Simulation summary

Within PBEsol ΔSCF on HSE06 geometries, a Si atom (bonded to 3 O at 1.63 to 1.65 Å and 1 Si at 2.37 Å; 1.4 Å from the defect's centre; 5.6 Å into the amorphous SiO2 from the interface) at an O vacancy (charge 0; 5.7 Å into the amorphous SiO2 from the interface) in a stack of amorphous SiO2 on amorphous InGaZnO4 (model 2) (remark: atoms' shifts narrowly missed their lab check; one small model of the interface; the frozen core made Si's shifts 12% too large in test molecules) is found to have a Si 2p chemical shift relative to the same atom in the absence of the defect of -0.59 eV, a Si 2p core-level shift in the initial-state approximation, with respect to the same atom in the absence of the defect of -0.19 eV and a final-state relaxation contribution to the Si 2p BE shift vs. the same atom with no defect of -0.40 eV. Within HISS, a pair made of a W-on-Hf substitution and the H interstitial (W_Hf–Hᵢ) in HZO (HfZrO₄) [No. 7] (μ_tot(q = -1) = 2 μB, μ_tot(q = -2) = 1 μB, q = -1 in a metastable atomic configuration) (remark: the host also self-traps holes; such values missed their lab check) is found to have an Eem for hole capture at q = -2 (vertical, if radiative) of 4.00 eV. Within r2SCAN+rVV10, the reaction Ti-O + CH3OH → Ti-OCH3 + H-O of one molecule with one Ti-O bond in vitreous TiO₂ (attack at the Ti of one TiO6 unit, 1.96 Å bond taken as typical, leaving O shared by 3 Ti at 99° and 102° to this bond) (remark: barely checked against measurements; a learned potential made the glass; other bonds change too; probably about 0.2 eV too low, to judge by coupled cluster on molecules; the search is unsure in glasses with a metal; the attacked bond doesn't fully break) is found to have an E(TS) − E(free molecule) − E(empty glass) of 3.75 eV. The band of the antisymmetric deformation of CH3 bonded to Si (6 modes per cell) at the reacting site before the step O-SiMe3* + ZnEt2 → O-ZnEt* + SiMe3Et (earlier: SiMe3(NMe2) binds at O-H and loses NMe2 as HNMe2) on α-cristobalite SiO₂(101) slab bearing 4.9 single silanols (≡Si-OH) per square nanometer of surface (cell covering 1.6 square nanometres) was studied in DFT (PBEsol) (remark: such values missed their lab check in r2SCAN+rVV10), where its intensity-weighted mean harmonic frequency equals 1388 cm-1. Within r2SCAN+rVV10, the reaction Si-O + H2O → Si-OH + H-O of one molecule with one Si-O bond in amorphous TiSi2O6 (at one 1.64 Å bond picked for a low product, with the attacked Si bonded to 4 O, and the leaving O to 1 Si and 1 Ti at an angle of 140° to the bond) (remark: not checked against measurements; a learned potential made the glass; other bonds change too; the search is unsure in glasses with a metal) is found to have an energy of the pre-reaction complex relative to the gas-phase molecule and the bare glass of -1.08 eV. Ca on Al's site next to Ca on Al's site in wurtzite AlN [P63mc] (charge 0, spin 1, about C1 symmetry, nucleus: Al with 4 N at 1.86 to 1.90 Å, 3.81 Å from the atom with the most spin) was studied in r2SCAN on HSE06 geometries (remark: the isotropic part lacks core polarization), where its ²⁷Al Fermi contact coupling A_iso equals -12.5 MHz and its ²⁷Al anisotropic hyperfine constant b (A∥ = a + 2b) equals 0.24 MHz. An ordered monolayer of the aminosilane C16H37NSi (O-H* + R-SiMe2(NMe2) → O-SiMe2R* + HNMe2, R = dodecyl) on hydroxylated rutile SnO2(110), with 4.7 terminal OH and 4.7 bridging OH per nm² was studied in BEEF-vdW on rev-vdW-DF2 geometries (remark: this kind of calculation missed its lab check; sensitive to the slab's thickness), where its packing density with the lower energy per molecule (2.33 vs. 3.11) equals 2.33 molecules/nm². Within HSE06 ΔSCF, an O atom (bonded to 2 Si at 1.62 to 1.63 Å with an angle of 137°; 3.5 Å from the defect's centre; 3.0 Å into the amorphous SiO2 from the interface) at a Si dangling bond (backed by three Si, a centre of the Pb family) with added NH2 (charge 0; 0.1 Å into the amorphous SiO2 from the interface) in a stack of SiO2 on Si(001) (model 3) (remark: atoms' shifts narrowly missed their lab check; one small model of the interface) is found to have an O 1s chemical shift relative to the same atom in the absence of the defect of 0.08 eV. the gas-phase reaction Hf(NHtBu)(OMe)3 → Hf(OMe)3 + NHtBu was studied in a collision-limit estimate on ωB97M(2)//PBE0-D3(BJ) (remark: not checked against measurements), where its upper-limit estimate of log10(k∞ / s⁻¹) at T = 200 °C equals -25.0, its upper-limit estimate of log10(k∞ / s⁻¹) at T = 300 °C equals -17.0 and its upper-limit estimate of log10(k∞ / s⁻¹) at T = 400 °C equals -11.4. A C atom (bonded to 1 C at 1.53 Å and 3 Si at 1.94 to 1.99 Å; 1.7 Å from the defect's centre; 5.4 Å into the 4H-SiC from the interface) at a Si vacancy (charge +2; 5.3 Å into the 4H-SiC from the interface) in a stack of SiO₂/4H-SiC(11-20) was studied in PBEsol ΔSCF on HSE06 geometries (remark: atoms' shifts narrowly missed their lab check; one small model of the interface; atoms move off their sites), where its C 1s binding energy shift with respect to the average in the interior of defect-free 4H-SiC equals 1.56 eV, its initial-state part of ΔEB(C 1s) w.r.t. the mean EB of interior sites in 4H-SiC with the defect absent equals 1.76 eV and its core-hole screening component of the carbon 1s XPS shift from the mean peak position inside the 4H-SiC without the defect equals -0.20 eV. Within HSE06 ΔSCF on r2SCAN+rVV10 geometries, a C atom (in C5HF6O2; bonded to 3 F and C; one of 2 alike) of reacted hexafluoroacetylacetone (enol) (split into C5HF6O2 (on Y) and H (on O)) on Y₂O₃(111) (bixbyite, clean surface) (adsorbed at an areal density of 0.52/nm²) (remark: not checked against measurements; other products may be lower; less sure, as electrons probably drifted into a level that the hole pulls down) is found to have a C 1s BE shift relative to the free Hhfac molecule (C bonded to 3 F and C), 2-atom average of -0.87 eV. A W-on-Si substitution (W_Si) in 3C-silicon carbide (charge state +1, 1 unpaired electron, free-carrier scattering neglected) was studied in r2SCAN + T-matrix and Boltzmann transport (remark: this method missed its lab check on dopants that give free carriers; the defect's scattering is probably a little low; leaves out scattering by the defect's spin or reorientation; rough, as it's largely extrapolated to long waves; the force constants are rough), where its κL at 300 K with 1 × 10²¹ defects/cm³ equals 41.9 W/m-K. V_Ga + 3 H near the Al₂SiO₅/GaN(0001) interface (Ga-face GaN(0001)/Al₂SiO₅, interface no. 1, 3.5 Å on the GaN side) was studied in HSE06 hybrid DFT (remark: one site in one model; the defect moves or rebonds away from this site; includes a wider rearrangement of the stack; an unsure charge correction; its depth differs with its charge; not checked against measurements), where its binding energy (positive if bound) relative to 3 separate atoms of interstitial H 5.1 Å into the GaN (Fermi level at the VBM of GaN) equals 4.02 eV. A Zn atom (bonded to 5 O; 2.26 Å from the defect) at an O vacancy with one H 3.7 Å away (charge -1; as H on metal; the missing O was bonded to 1 In, 1 Ga and 2 Zn; the metals nearest to the vacant site are Ga at 1.2 Å, Ga at 1.7 Å, Ga at 2.8 Å, Zn at 3.0 Å and In at 3.3 Å) in amorphous InGaZnO4 (cooled at 3 K/ps) was studied in r2SCAN meta-GGA (remark: such values missed their lab check; a learned potential made the glass; it may ionize in a larger cell; metals trap two of the electrons, and in HSE06 such forms are almost never as stable as charge +1; the sign means little, as η is near 1), where its C_Q (e²qQ/h) of ⁶⁷Zn equals -18.3 MHz and its electric field gradient asymmetry parameter equals 0.99. scandium trialuminide (Al₃Sc) [No. 221] (L1₂, equal biaxial tensile strain within (111), zero stress normal to the plane) was studied in DFT (PBEsol) (remark: not checked against measurements; in r2SCAN an instability sets in before the peak), where its ideal biaxial strength (first maximum of the true stress) equals 14.1 GPa and its in-plane equibiaxial strain ΔL/L0 at the stress peak equals 22 %. hydrolysis of SiF₃–OSi(OSiH₃)₃ (a cluster mimicking SiO₂) at the Si–O bond promoted by H₃PO₄(aq) (extra explicit waters: 3, etchant: 1 M, mechanism: associative, path: alternative to the lowest found) was studied in ωB97M-V/SMD//B3LYP-D4 (remark: this method missed its lab check; rough, as a constrained structure stands in for a saddle), where its activation free energy at 25 °C (largest rise from the reactants or any earlier minimum) equals 44.1 kJ/mol. Within HSE06 on r2SCAN geometries, a Zn atom (bonded to 4 O; 3.47 Å from the defect) at an O vacancy (charge +2; the missing O was bonded to 2 In and 2 Zn; nearest metals Zn at 2.1 Å, In at 2.3 Å, In at 2.3 Å, Zn at 2.4 Å and Zn at 3.5 Å) in amorphous 2:1:3 indium-gallium-zinc oxide (remark: such values missed their lab check; a learned potential made the glass) is found to have a C_Q (e²qQ/h) of ⁶⁷Zn of 34.1 MHz. the aqueous cleavage of the Si-H bond of SiH(OH)2-H by HF (3 further explicit waters, etchant at 1 mol/L, associative path) was studied in r2SCAN-D4/SMD//B3LYP-D4 (remark: this method missed its lab check), where its Gibbs free energy of the reactant complex relative to the separated reactants at 25 °C equals 12.5 kJ/mol, its Gibbs activation energy ΔG‡ of TS1 measured from the separate reactants (2 H transfers with formation of the Si-F bond, 25 °C) equals 42.7 kJ/mol, its free energy of the adduct intermediate relative to the isolated reactants at 25 °C equals 37.6 kJ/mol, its relative Gibbs energy of TS2 (Si-H cleavage and H transfer, 25 °C, separated reactants = 0) equals 45.9 kJ/mol and its G(product complex) − G(separated reactants) at 25 °C equals -99.0 kJ/mol. A W-on-Ge substitution (W_Ge) in rutile germanium dioxide [No. 136] (charge +1, spin 1/2, about D2h symmetry, nucleus: O with 2 Ge at 1.89 to 1.94 Å and 1 W at 1.94 Å, 1.94 Å from the atom with the most spin, mean of 4 alike) was studied in DD-PBE0 on HSE06 geometries, where its isotropic hyperfine parameter a for ¹⁷O equals 4.42 MHz, its anisotropic ¹⁷O hyperfine coupling constant b (A∥ = a + 2b) equals -2.86 MHz, its ¹⁷O quadrupole coupling constant equals 4.12 MHz and its net spin within the atom's Voronoi cell equals 0.032 electrons. Mo(PhMe)2 adsorbed on Mo(110) precovered with 9.1 O per nm² (1.75 nm² of surface per periodic cell) was studied in r2SCAN+rVV10//rev-vdW-DF2 (remark: the same calculation in rev-vdW-DF2 missed its lab check on clean surfaces; includes a transfer of charge that depends on the cell, and is probably overstated; it binds differently on the clean surface), where its E_ads − E_ads(clean surface), positive if weaker equals 0.47 eV. An In atom (bonded to 4 O and 1 H; to 5 O without the defect; 1.90 Å from the defect) at interstitial H (charge -1; as H on metal; nearest metals Ga at 1.6 Å, In at 1.9 Å, Ga at 2.9 Å, In at 3.3 Å and Ga at 3.4 Å) in amorphous 2:3:1 indium-gallium-zinc oxide was studied in r2SCAN meta-GGA (remark: not checked against measurements; a learned potential made the glass; usually not the lowest form at this charge; includes a lasting rearrangement of the glass; without the cell's charged background, about 0.2 eV higher per unit of positive charge; with the core hole its sign may differ), where its initial-state contribution to the In 1s binding energy shift from the average over In atoms in the defect-free film equals 0.68 eV and its initial-state In 1s core-level binding energy shift relative to the same atom in the defect-free structure equals 0.51 eV. Within LAK on r2SCAN geometries, Ge-doped InAlP₂ (P4̅m2), 6.25% Ge_P, 1.4×10²¹ cm⁻³ (non-SOC calculation, ordered alloy host at its undoped r2SCAN lattice constants, periodic neutral impurity array) (remark: not checked against measurements; its carriers are neither clearly free nor bound) is found to have an undoped-host energy of the Γ–Z conduction valley 0.21 of the way from Γ toward Z, measured from the CBM of 0.137 eV, a change upon doping in the energy offset from the CBM of the conduction valley at fractional position 0.21 on the path from Γ to Z of 0.001 eV, an energy of the R conduction valley above the CBM, undoped host of 0.324 eV and a change upon doping in the energy offset of the R conduction valley from the CBM of 0.000 eV. Within optB88-vdW//rev-vdW-DF2, the reaction Cu(hfac)2* + O* → Cu(hfac)* + CF3C(O)2CHC(CF3)O* on Cu(111) (hfac: hexafluoroacetylacetonate) (remark: the same calculation in rev-vdW-DF2 missed its lab check; only an estimate, as no saddle converged) is found to have an activation energy Ea (reference: reactants adsorbed separately) of 0.71 eV. Within rev-vdW-DF2//r2SCAN+rVV10, NF3 adsorbed on GaN(0001), with OH on three in four of the top Ga atoms and H2O on the rest (coverage 0.95 per nm², intact) (remark: not checked against measurements; the slab has an unscreened polarization field; the surface is metastable, as it has a lower form; at best metastable, as a reacted form is lower in r2SCAN+rVV10) is found to have a binding energy to the surface (negative if bound) of -0.16 eV. O interstitial near the amorphous HfO₂/amorphous In₃GaZn₂O₈ interface (a-In₃GaZn₂O₈, distance to interface 2 = 4.3 Å, q = +2: bonds to 2 In + 2 Zn, q = -2: bonds to 3 In + 1 Zn) was studied in HSE06 hybrid DFT (remark: one site in one model; includes a wider rearrangement of the stack; not converged with the cell's size; this method missed its lab check), where its spacing of the (q/q−1) and (q+1/q) charge transition levels, U_eff = ε(q/q−1) − ε(q+1/q), at q = -1 equals -0.94 eV. Interstitial Li at the core of the 90° Shockley partial dislocation with P core atoms in gallium phosphide (GaP) [No. 216] (Burgers vector 1/6⟨112⟩, line along ⟨110⟩, glide plane (111), core structure: glide set, with the double-period reconstruction, one defect per 15.4 Å of line) was studied in r2SCAN meta-GGA, where its Li nearest-neighbour distance at the dislocation core (q = -1) equals 2.32 Å, its Löwdin atomic charge of Li at the dislocation core (defect charge state -1) equals 0.74 e, its distance of the lowest-energy site from the dislocation core centre, charge state -1 equals 1.8 Å and its Voronoi excess volume, before segregation, of its most favourable core site at charge -1 equals 3.5 %. Within r2SCAN+rVV10, the NbOI₂ monolayer (NbOI₂ structure type) (under +4% uniaxial strain along the halogen-bridged direction, M–O chain axis clamped, relaxed from polar starting geometry) (remark: not checked against measurements) is found to have a lattice vector length along the metal-oxygen chain axis of 3.894 Å, a lattice constant along the direction of the halogen bridges of 7.812 Å, a thickness from atomic positions (z_max − z_min) of 4.52 Å, a metal dimerization Δ = d_long − d_short of the M–M distances across the halogen bridges of 1.322 Å, a 2D electric polarization in the plane of the sheet of 106 pC/m and an effective charge per metal atom averaged over the polar displacement of 9.6 e. TiSi2 [Fddd] (C54 structure, axes b < a < c, in uniaxial strain normal to (010), lateral lattice held) was studied in r2SCAN meta-GGA, where its d(Ti–Si) of the most stretched bond at tensile strain ε = 15% equals 3.071 Å. Ru on Zn's site in wurtzite ZnO [P63mc] (net spin 5 μB at charge +1 and 4 μB at charge 0) was studied in HSE06 hybrid DFT, where its mass-weighted displacement ΔQ between charge states +1 and 0 equals 2.55 amu^½ Å and its peak atomic displacement for the +1/0 charge-state pair equals 0.19 Å. Within BEEF-vdW on rescaled rev-vdW-DF2 geometries, outward diffusion of P at the Sc-terminated ScSi(010) surface (axes c < a < b, 1.7 P atoms/nm², from its most stable site 2.15 to 4.3 Å deep to that on the surface) (remark: not checked against measurements; run without spin, though it may be magnetic; the saddle leads to a state with a displaced host atom; not the effective barrier, as the route passes a lower minimum that would trap the atom) is found to have a transition-state energy relative to the initial state, excluding zero-point energy of 0.85 eV. S on O's site next to a vacancy of Ga in beta-Ga2O3 [C2/m] (charge 0, spin 1/2, on the Ga site with 4 O at a mean 1.84 Å and the O site with 3 Ga at a mean 1.87 Å, about C1 symmetry, nucleus: Ga with 6 O at 1.92 to 2.13 Å, 3.63 Å from the atom with the most spin) was studied in HSE06 hybrid DFT (remark: a lower, rearranged state exists; the isotropic part lacks core polarization), where its ⁶⁹Ga isotropic hyperfine coupling equals -20.6 MHz and its Ga-69 dipolar hyperfine constant A_dip (A∥ = A_iso + 2A_dip) equals 0.87 MHz. Within HSE06 on r2SCAN geometries, an In atom (bonded to 6 O; 3.66 Å from the defect) at an O vacancy holding one H (charge +1; as H on metal; the missing O was bonded to 2 In and 1 Ga; nearest metals Ga at 1.9 Å, In at 2.1 Å, In at 2.7 Å, In at 3.3 Å and In at 3.5 Å) in non-crystalline In-Ga oxide of metal composition In:Ga = 2:1 (remark: such values missed their lab check, which had only other elements; a learned potential made the glass) is found to have a ¹¹⁵In NQCC (C_Q) of 249 MHz.